Boltzmann equation in r²SCAN+rVV10 predicts that tetragonal SnAlAgS4 [I-4] has a ratio of the best direction's lattice thermal conductivity to the worst's at 300 K by the Boltzmann equation in r2SCAN of 1.04, a lattice thermal conductivity in its worst direction at 300 K by the Boltzmann equation in r2SCAN of 2.28 W/(m K), a mean width of the phonons, as a share of their frequency, in r2SCAN with dispersion forces at 300 K of 1.9 % and a mean lattice thermal conductivity at 300 K by the Boltzmann equation in r2SCAN of 2.34 W/(m K).

Boltzmann equation in r²SCAN gives orthorhombic PrGeH [Cmcm] (remark: without scattering by electrons; metallic, and in good metals electrons carry most of the heat; the lattice part leaves out scattering by electrons, so may be too high) a ratio of the best direction's lattice thermal conductivity to the worst's at 300 K by the Boltzmann equation in r2SCAN of 2.18, a lattice thermal conductivity in its worst direction at 300 K by the Boltzmann equation in r2SCAN of 7.64 W/(m K) and a mean lattice thermal conductivity in r2SCAN at 300 K of 12.32 W/(m K).

Boltzmann equation in r²SCAN gives hexagonal AlSc3N2 [P63/mmc] (remark: without scattering by electrons; metallic, and in good metals electrons carry most of the heat; the lattice part leaves out scattering by electrons, so may be too high) a ratio of the best direction's lattice thermal conductivity to the worst's at 300 K by the Boltzmann equation in r2SCAN of 1.67, a lattice thermal conductivity in its worst direction at 300 K by the Boltzmann equation in r2SCAN of 7.03 W/(m K) and a mean lattice thermal conductivity in r2SCAN at 300 K of 10.18 W/(m K).

Boltzmann equation in r²SCAN gives HgZnTeS [R3m] (remark: without scattering by electrons) a ratio of the best direction's lattice thermal conductivity to the worst's at 300 K by the Boltzmann equation in r2SCAN of 1.79, a lattice thermal conductivity in its worst direction at 300 K by the Boltzmann equation in r2SCAN of 1.30 W/(m K) and a mean lattice thermal conductivity in r2SCAN at 300 K of 1.99 W/(m K).

Boltzmann equation in r²SCAN gives orthorhombic ZnCd2Se2S [Cmc21] a ratio of the best direction's lattice thermal conductivity to the worst's at 300 K by the Boltzmann equation in r2SCAN of 1.10, a lattice thermal conductivity in its worst direction at 300 K by the Boltzmann equation in r2SCAN of 5.18 W/(m K), a mean width of the phonons, as a share of their frequency, in r2SCAN at 300 K of 2.0 % and a mean lattice thermal conductivity at 300 K by the Boltzmann equation in r2SCAN of 5.50 W/(m K).

Boltzmann equation in r²SCAN predicts that ZrSnO4 [Cmmm] has a ratio of the best direction's lattice thermal conductivity to the worst's at 300 K by the Boltzmann equation in r2SCAN of 1.62, a lattice thermal conductivity in its worst direction at 300 K by the Boltzmann equation in r2SCAN of 24.21 W/(m K), a mean width of the phonons, as a share of their frequency, in r2SCAN at 300 K of 1.3 % and a mean lattice thermal conductivity at 300 K by the Boltzmann equation in r2SCAN of 29.75 W/(m K).

Boltzmann equation in r²SCAN predicts that cubic Na2Te [Fm-3m] has a ratio of the best direction's lattice thermal conductivity to the worst's at 300 K by the Boltzmann equation in r2SCAN of 1.00, a lattice thermal conductivity in its worst direction at 300 K by the Boltzmann equation in r2SCAN of 3.87 W/(m K), a mean width of the phonons, as a share of their frequency, in r2SCAN at 300 K of 2.2 % and a mean lattice thermal conductivity at 300 K by the Boltzmann equation in r2SCAN of 3.87 W/(m K).

Boltzmann equation in r²SCAN+rVV10 gives Mg2CdTe3 [Cc] a ratio of the best direction's lattice thermal conductivity to the worst's at 300 K by the Boltzmann equation in r2SCAN of 1.11, a lattice thermal conductivity in its worst direction at 300 K by the Boltzmann equation in r2SCAN of 4.32 W/(m K), a mean width of the phonons, as a share of their frequency, in r2SCAN with dispersion forces at 300 K of 1.2 % and a mean lattice thermal conductivity at 300 K by the Boltzmann equation in r2SCAN of 4.50 W/(m K).

Boltzmann equation in r²SCAN predicts that trigonal Ir2PdF9 [P321] (remark: without scattering by electrons or spins) has a ratio of the best direction's lattice thermal conductivity to the worst's at 300 K by the Boltzmann equation in r2SCAN of 1.77, a lattice thermal conductivity in its worst direction at 300 K by the Boltzmann equation in r2SCAN of 3.04 W/(m K) and a mean lattice thermal conductivity in r2SCAN at 300 K of 3.82 W/(m K).

Boltzmann equation in r²SCAN+rVV10 gives chalcopyrite SnMgP2 a ratio of the best direction's lattice thermal conductivity to the worst's at 300 K by the Boltzmann equation in r2SCAN of 1.13, a lattice thermal conductivity in its worst direction at 300 K by the Boltzmann equation in r2SCAN of 17.92 W/(m K), a mean width of the phonons, as a share of their frequency, in r2SCAN with dispersion forces at 300 K of 0.8 % and a mean lattice thermal conductivity at 300 K by the Boltzmann equation in r2SCAN of 18.70 W/(m K).

Boltzmann equation in r²SCAN predicts that tetragonal Zn3Mg2TeS4 [I-4m2] has a ratio of the best direction's lattice thermal conductivity to the worst's at 300 K by the Boltzmann equation in r2SCAN of 2.51, a lattice thermal conductivity in its worst direction at 300 K by the Boltzmann equation in r2SCAN of 3.54 W/(m K), a mean width of the phonons, as a share of their frequency, in r2SCAN at 300 K of 1.6 % and a mean lattice thermal conductivity at 300 K by the Boltzmann equation in r2SCAN of 7.10 W/(m K).

Boltzmann equation in r²SCAN predicts that alpha-Eu2GeS4 (remark: without scattering by spins) has a ratio of the best direction's lattice thermal conductivity to the worst's at 300 K by the Boltzmann equation in r2SCAN of 1.26, a lattice thermal conductivity in its worst direction at 300 K by the Boltzmann equation in r2SCAN of 1.16 W/(m K) and a mean lattice thermal conductivity in r2SCAN at 300 K of 1.28 W/(m K).

Boltzmann equation in r²SCAN gives triclinic PtCuF6 [P-1] (remark: without scattering by spins) a ratio of the best direction's lattice thermal conductivity to the worst's at 300 K by the Boltzmann equation in r2SCAN of 1.18, a lattice thermal conductivity in its worst direction at 300 K by the Boltzmann equation in r2SCAN of 2.91 W/(m K) and a mean lattice thermal conductivity in r2SCAN at 300 K of 3.13 W/(m K).

Boltzmann equation in r²SCAN gives monoclinic CaSr5O6 [C2/m] a ratio of the best direction's lattice thermal conductivity to the worst's at 300 K by the Boltzmann equation in r2SCAN of 1.16, a lattice thermal conductivity in its worst direction at 300 K by the Boltzmann equation in r2SCAN of 6.07 W/(m K), a mean width of the phonons, as a share of their frequency, in r2SCAN at 300 K of 3.0 % and a mean lattice thermal conductivity at 300 K by the Boltzmann equation in r2SCAN of 6.61 W/(m K).

Boltzmann equation in r²SCAN gives rhombohedral IrGd6O12 [R-3] (remark: without scattering by spins) a ratio of the best direction's lattice thermal conductivity to the worst's at 300 K by the Boltzmann equation in r2SCAN of 1.29, a lattice thermal conductivity in its worst direction at 300 K by the Boltzmann equation in r2SCAN of 4.11 W/(m K) and a mean lattice thermal conductivity in r2SCAN at 300 K of 4.51 W/(m K).

Boltzmann equation in r²SCAN predicts that Th6PdC4 [Cmcm] (remark: without scattering by electrons; metallic, and in good metals electrons carry most of the heat; the lattice part leaves out scattering by electrons, so may be too high) has a ratio of the best direction's lattice thermal conductivity to the worst's at 300 K by the Boltzmann equation in r2SCAN of 2.37, a lattice thermal conductivity in its worst direction at 300 K by the Boltzmann equation in r2SCAN of 2.19 W/(m K) and a mean lattice thermal conductivity at 300 K by the Boltzmann equation in r2SCAN of 3.39 W/(m K).

Boltzmann equation in r²SCAN predicts that monoclinic Nd6C3F2 [C2/m] (remark: without scattering by electrons; metallic, and in good metals electrons carry most of the heat; the lattice part leaves out scattering by electrons, so may be too high) has a ratio of the best direction's lattice thermal conductivity to the worst's at 300 K by the Boltzmann equation in r2SCAN of 3.23, a lattice thermal conductivity in its worst direction at 300 K by the Boltzmann equation in r2SCAN of 1.13 W/(m K) and a mean lattice thermal conductivity in r2SCAN at 300 K of 2.7 W/(m K).

Boltzmann equation in r²SCAN predicts that triclinic V2Si2O7 [P-1] (remark: without scattering by spins) has a ratio of the best direction's lattice thermal conductivity to the worst's at 300 K by the Boltzmann equation in r2SCAN of 1.04, a lattice thermal conductivity in its worst direction at 300 K by the Boltzmann equation in r2SCAN of 6.92 W/(m K) and a mean lattice thermal conductivity in r2SCAN at 300 K of 7.04 W/(m K).

Boltzmann equation in r²SCAN predicts that Mg3NiO4 [Pm-3m] (remark: without scattering by spins) has a ratio of the best direction's lattice thermal conductivity to the worst's at 300 K by the Boltzmann equation in r2SCAN of 1.00, a lattice thermal conductivity in its worst direction at 300 K by the Boltzmann equation in r2SCAN of 39.43 W/(m K) and a mean lattice thermal conductivity at 300 K by the Boltzmann equation in r2SCAN of 39.43 W/(m K).

Boltzmann equation in r²SCAN+rVV10 predicts that tetragonal In2CdGeSb4 [I-42m] (remark: without scattering by electrons) has a ratio of the best direction's lattice thermal conductivity to the worst's at 300 K by the Boltzmann equation in r2SCAN of 1.02, a lattice thermal conductivity in its worst direction at 300 K by the Boltzmann equation in r2SCAN of 6.65 W/(m K), a mean lattice thermal conductivity at 300 K by the Boltzmann equation in r2SCAN of 6.73 W/(m K) and a mean lattice thermal conductivity in r2SCAN with dispersion forces at 300 K in grains of 20 nm of 1.49 W/(m K).

Boltzmann equation in r²SCAN+rVV10 predicts that tetragonal In2SbAs [I-42d] (remark: without scattering by electrons) has a ratio of the best direction's lattice thermal conductivity to the worst's at 300 K by the Boltzmann equation in r2SCAN of 1.05, a lattice thermal conductivity in its worst direction at 300 K by the Boltzmann equation in r2SCAN of 12.13 W/(m K) and a mean lattice thermal conductivity in r2SCAN with dispersion forces at 300 K of 12.5 W/(m K).

Boltzmann equation in r²SCAN predicts that cubic Hf3N4 [I-43d] has a ratio of the best direction's lattice thermal conductivity to the worst's at 300 K by the Boltzmann equation in r2SCAN of 1.00, a lattice thermal conductivity in its worst direction at 300 K by the Boltzmann equation in r2SCAN of 6.77 W/(m K), a mean width of the phonons, as a share of their frequency, at 300 K by the Boltzmann equation in r2SCAN of 1.37 % and a mean lattice thermal conductivity in r2SCAN at 300 K of 6.77 W/(m K).

Boltzmann equation in r²SCAN predicts that orthorhombic CuGd4LiO8 [Cmmm] (remark: without scattering by spins) has a ratio of the best direction's lattice thermal conductivity to the worst's at 300 K by the Boltzmann equation in r2SCAN of 1.51, a lattice thermal conductivity in r2SCAN at 300 K in the worst direction of 3.32 W/(m K) and a mean lattice thermal conductivity at 300 K by the Boltzmann equation in r2SCAN of 4.43 W/(m K).

Boltzmann equation in r²SCAN gives cubic Cr4InLiS8 [F-43m] (remark: without scattering by spins) a ratio of the best direction's lattice thermal conductivity to the worst's at 300 K by the Boltzmann equation in r2SCAN of 1.00, a lattice thermal conductivity in its worst direction at 300 K by the Boltzmann equation in r2SCAN of 15.23 W/(m K) and a mean lattice thermal conductivity in r2SCAN at 300 K of 15.2 W/(m K).